Calculated properties

formula	symmetry	system	functional	remark	result
amorphous Ga-Zn-O with Ga:Zn = 1:2	-	O atom (of those within 4 Å) whose 1s level changes most at an O vacancy holding one H (charge +1)	r2SCAN ΔSCF	not checked against measurements; a learned potential made the glass; without the cell's charged background, about 0.2 eV higher per unit of positive charge; some sites include a lasting rearrangement of the glass	average O 1s binding energy shift of 21 sites with respect to the O average in the defect-free film 0.21 eV; O 1s core-level binding energy shift relative to the O average in the defect-free film (minimum over 21 sites) -0.63 eV; O 1s BE shift vs. the defect-free film's O mean (highest of 21 sites) 0.92 eV; O 1s XPS binding energy shift from the oxygen average of the defect-free film, mean of the 5 sites coordinated to 1 Ga and 2 Zn -0.03 eV; O 1s XPS binding energy shift from the oxygen average of the defect-free film, mean of the 10 sites coordinated to 1 Ga and 3 Zn 0.23 eV
a-InGaZnO (In:Ga:Zn = 2:1:2)	-	O atom (neighbours Zn at 1.86 Å (which has 4 O), Zn at 1.92 Å (4 O), In at 1.99 Å (4 O); 2.61 Å from the defect) at interstitial H (charge -1; as H on metal; nearest metals Zn at 1.7 Å, Zn at 1.8 Å, In at 3.0 Å, Ga at 3.0 Å and In at 3.2 Å)	r2SCAN ΔSCF	not checked against measurements; a learned potential made the glass; usually not the lowest form at this charge; without the cell's charged background, about 0.2 eV higher per unit of positive charge	ΔBE(O 1s) relative to the O mean in the defect-free film -0.10 eV
SiO2 on Si(001)	-	O atom (bonded to 2 Si at 1.64 Å with an angle of 145°; 5.0 Å from the defect's centre; 0.7 Å into the Si from the interface) at P on Si's site with added H (charge 0; 3.2 Å into the Si from the interface) in a stack	PBEsol ΔSCF on HSE06 geometries	atoms' shifts narrowly missed their lab check; one small model of the interface; includes this model's interface dipole	O 1s CLS vs. mean BE inside defect-free a-SiO2 -1.29 eV; initial-state term of the O 1s XPS chemical shift, measured from the mean peak position within the amorphous SiO2 layer of the model without the defect 0.13 eV; screening contribution to the O 1s binding-energy shift with respect to the average inside the a-SiO2 without the defect -1.42 eV
amorphous In-Zn oxide (In:Zn = 2:1)	-	O atom (of a hydroxyl; neighbours In at 2.21 Å (which has 6 O), In at 2.30 Å (5 O), In at 2.37 Å (6 O); H at 0.970 Å; 0.97 Å from the defect) at interstitial H (charge +1; as a hydroxyl; nearest metals In at 2.6 Å, In at 2.6 Å, In at 2.9 Å, In at 3.4 Å and In at 3.5 Å)	HSE06 ΔSCF on r2SCAN geometries	a learned potential made the glass; without the cell's charged background, about 0.2 eV higher per unit of positive charge	ΔBE(O 1s) relative to the O mean in the defect-free film 1.89 eV
alpha-Al2O3	-	La–Ga defect pair (LaAl–GaAl), charge 0, atom: O with 2 Al at 1.84 to 1.94 Å, 1 Ga at 1.88 Å and 1 La at 2.46 Å, 1.9 Å from the defect	PBEsol ΔSCF on r2SCAN geometries	such values missed their lab check	ΔEB(O 1s) relative to the perfect crystal -0.51 eV
low-density non-crystalline InGaZnO4 (mass density 4.75 g/cm³)	-	O atom (neighbours Ga at 1.83 Å (which has 4 O), Zn at 1.88 Å (4 O), In at 2.26 Å (5 O); 3.76 Å from the defect) at an O vacancy holding two H (charge 0; as two H on metals; the missing O was bonded to 1 In and 3 Zn; nearest metals Zn at 1.8 Å, In at 1.9 Å, Zn at 2.0 Å, Zn at 3.2 Å and Zn at 3.2 Å)	r2SCAN ΔSCF	not checked against measurements; a learned potential made the glass; includes a lasting rearrangement of the glass	ΔBE(O 1s) relative to the O mean in the defect-free film -0.86 eV
amorphous In3GaZn2O8 with an amorphous HfO2 overlayer	-	O atom (bonded to 1 H at 0.96 Å, 1 Zn at 2.04 Å, 1 Hf at 2.16 Å and 1 In at 2.28 Å; bonded to the added H; 1.2 Å into the amorphous In3GaZn2O8 from the interface) at an O vacancy with added NH (charge +2; 0.4 Å into the amorphous In3GaZn2O8 from the interface) in a stack	r2SCAN ΔSCF on HSE06 geometries	atoms' shifts narrowly missed their lab check; one small model of the interface; includes a wider rearrangement of the stack; the passivant doesn't stay bonded at the defect; a lower structure may be missing	O 1s chemical shift relative to the same atom in the absence of the defect 2.33 eV
baddeleyite (ZrO2)	-	Y–La defect pair (YZr–LaZr), charge 0, atom: O with 2 Zr at 2.00 to 2.12 Å and 1 La at 2.23 Å, 2.2 Å from the defect	HSE06 ΔSCF on r2SCAN geometries	such values missed their lab check	O 1s BE shift referenced to the same crystallographic site in the pristine host -0.30 eV; O 1s BE shift referenced to the mean over O sites in the pristine host -0.55 eV
amorphous In-Ga-Zn oxide (In:Ga:Zn = 2:3:1)	-	O atom (of those within 4 Å) whose 1s level changes most at an O vacancy (charge 0)	LAK ΔSCF on r2SCAN geometries	not checked against measurements; a learned potential made the glass; some sites may ionize in a larger cell; some sites include a lasting rearrangement of the glass	O 1s XPS binding energy shift from the oxygen average of the defect-free film, mean of the 3 sites coordinated to 3 In and 1 Zn -0.46 eV; O 1s XPS binding energy shift from the oxygen average of the defect-free film, mean of the 5 sites coordinated to 1 In and 2 Ga -0.21 eV; average O 1s chemical shift for oxygen bonded to 1 In, 1 Ga and 1 Zn (4 sites, relative to the mean oxygen binding energy in the defect-free film) -0.48 eV
alpha-SnO	P4/nmm, No. 129	H–Na defect pair (H_i–Na_Sn), charge 0, atom: O with 1 H at 0.99 Å, 2 Sn at 2.20 to 2.26 Å and 1 Na at 2.26 Å, 1.0 Å from the defect	HSE06 ΔSCF on r2SCAN geometries	such values missed their lab check	ΔEB(O 1s) relative to the perfect crystal 1.30 eV
a-InGaZnO (In:Ga:Zn = 1:4:1)	-	O atom (neighbours Ga at 1.85 Å (which has 4 O), Ga at 1.87 Å (4 O), In at 2.28 Å (6 O); 2.49 Å from the defect) at an O vacancy (charge 0; the missing O was bonded to 2 Ga and 1 Zn; nearest metals Ga at 1.6 Å, Zn at 1.7 Å, Ga at 2.2 Å, Ga at 2.6 Å and In at 3.3 Å)	r2SCAN ΔSCF	not checked against measurements; a learned potential made the glass	ΔBE(O 1s) relative to the O mean in the defect-free film -0.13 eV
amorphous Al2O3 on amorphous InGaZn4O7	-	O atom (bonded to 1 S at 1.59 Å and 2 Al at 1.83 to 2.13 Å; bonded to the added S; 1.7 Å into the amorphous Al2O3 from the interface) at an O vacancy with added S (charge +6; 0.9 Å into the amorphous Al2O3 from the interface) in a stack	r2SCAN ΔSCF on HSE06 geometries	atoms' shifts narrowly missed their lab check; one small model of the interface; includes a wider rearrangement of the stack; an unsure alignment; atoms move off their sites; the passivant doesn't stay bonded at the defect	O 1s chemical shift relative to the same atom in the absence of the defect 3.24 eV
amorphous Ga-Zn-O with Ga:Zn = 1:1	-	O atom (neighbours Ga at 1.91 Å (which has 5 O), Zn at 2.01 Å (5 O), Zn at 2.06 Å (4 O), Zn at 2.07 Å (4 O); 2.72 Å from the defect) at an O vacancy (charge 0; the missing O was bonded to 2 Ga and 1 Zn; nearest metals Ga at 1.5 Å, Ga at 1.6 Å, Zn at 2.3 Å, Zn at 3.3 Å and Ga at 3.6 Å)	r2SCAN ΔSCF	not checked against measurements; a learned potential made the glass	ΔBE(O 1s) relative to the O mean in the defect-free film -0.46 eV
dehydrated amorphous SiO2 surface exposing strained silicon atoms and bearing 1.4 free OH groups per square nanometer	-	O atom (bonded to C; one of 2 alike) of intact adsorbed CoCp(CO)2, coverage = 0.69/nm2	r2SCAN ΔSCF on r2SCAN+rVV10 geometries	not checked against measurements; one small patch, and a learned potential made the glass; the surface is metastable, as it has a lower form; at best metastable, as a reacted form is lower	core-level O 1s binding-energy shift (relative to O bonded to C in gaseous CoCp(CO)2) 1.09 eV; initial-state part of the O 1s shift (relative to O bonded to C in gaseous CoCp(CO)2) 1.76 eV; final-state (screening) part of the O 1s shift (relative to O bonded to C in gaseous CoCp(CO)2) -0.67 eV
amorphous In-Ga-O with In:Ga = 1:2	-	O atom (neighbours Ga at 1.85 Å (which has 4 O), Ga at 1.88 Å (4 O), Ga at 1.97 Å (5 O); 2.89 Å from the defect) at interstitial H (charge -1; as H on metal; nearest metals Ga at 1.7 Å, In at 1.9 Å, Ga at 3.0 Å, Ga at 3.3 Å and In at 3.3 Å)	LAK ΔSCF on r2SCAN geometries	not checked against measurements; a learned potential made the glass; usually not the lowest form at this charge; without the cell's charged background, about 0.2 eV higher per unit of positive charge	ΔBE(O 1s) relative to the O mean in the defect-free film 0.45 eV
a-InGaZnO (In:Ga:Zn = 5:1:6)	-	O atom (of a hydroxyl; neighbours Zn at 2.02 Å (which has 4 O), Zn at 2.04 Å (5 O), In at 2.42 Å (5 O); H at 0.981 Å; 0.98 Å from the defect) at interstitial H (charge -1; as a hydroxyl; nearest metals Zn at 2.3 Å, Zn at 2.6 Å, In at 2.7 Å, In at 2.9 Å and In at 2.9 Å)	r2SCAN ΔSCF	a learned potential made the glass; it may ionize in a larger cell; metals trap two of the electrons, and in HSE06 such forms are almost never as stable as charge +1; includes a lasting rearrangement of the glass; without the cell's charged background, about 0.2 eV higher per unit of positive charge	ΔBE(O 1s) relative to the O mean in the defect-free film 1.04 eV